With r2SCAN meta-GGA, we obtain for FeW4Nb5 (P4/mmm, no. 123) a states at Fermi level with spin-orbit coupling of 0.58 per eV per atom and a cohesive energy with spin-orbit coupling of 6.68 eV/atom.
With r2SCAN meta-GGA, we obtain for Ga3PdHf4 (Pmm2, no. 25) a states at Fermi level with spin-orbit coupling of 0.58 per eV per atom.
With r2SCAN+rVV10, we obtain for SnTe2 (P21/m, no. 11) a states at Fermi level with spin-orbit coupling of 0.19 per eV per atom.
Calculations on RuFeZrHf (F-43m, no. 216) with r2SCAN meta-GGA yield a states at Fermi level with spin-orbit coupling of 0.36 per eV per atom and a cohesive energy with spin-orbit coupling of 6.00 eV/atom.
Calculations on Zr4C2Bi (R-3m, no. 166) with r2SCAN meta-GGA yield a states at Fermi level with spin-orbit coupling of 0.43 per eV per atom.
With r2SCAN meta-GGA, we obtain for Ir2Ni5Co2 (P-1, no. 2) a states at Fermi level with spin-orbit coupling of 1.04 per eV per atom and a cohesive energy with spin-orbit coupling of 4.97 eV/atom.
With r2SCAN meta-GGA, we obtain for Pt4RhLa7 (Cm, no. 8) a states at Fermi level with spin-orbit coupling of 0.70 per eV per atom and a cohesive energy with spin-orbit coupling of 5.39 eV/atom.
With r2SCAN meta-GGA, we obtain for AgHf2ScN (P4/mmm, no. 123) a states at Fermi level with spin-orbit coupling of 0.35 per eV per atom.
Calculations on ThBiNSe2 (P4/nmm, no. 129) with r2SCAN+rVV10 yield a states at Fermi level with spin-orbit coupling of 0.03 per eV per atom.
With r2SCAN+rVV10, we obtain for PtCuRbSe3 (P21/m, no. 11) a states at Fermi level with spin-orbit coupling of 0.26 per eV per atom.
With r2SCAN meta-GGA, we obtain for PdIr4Ti5 (P4/mmm, no. 123) a states at Fermi level with spin-orbit coupling of 0.84 per eV per atom.
With r2SCAN meta-GGA, we obtain for SnMgY (Pnma, no. 62) a states at Fermi level with spin-orbit coupling of 0.45 per eV per atom.
Calculations on Pd3NiHf3As4 (Pm, no. 6) with r2SCAN meta-GGA yield a states at Fermi level with spin-orbit coupling of 0.09 per eV per atom.
With r2SCAN meta-GGA, we obtain for AuPt3Mg4 (R-3m, no. 166) a states at Fermi level with spin-orbit coupling of 0.34 per eV per atom.
Calculations on Sn8CoLa4 (Pmm2, no. 25) with r2SCAN meta-GGA yield a states at Fermi level with spin-orbit coupling of 0.40 per eV per atom.
Calculations on SnNbRu2 (I4/mmm, no. 139) with r2SCAN meta-GGA yield a states at Fermi level with spin-orbit coupling of 0.42 per eV per atom.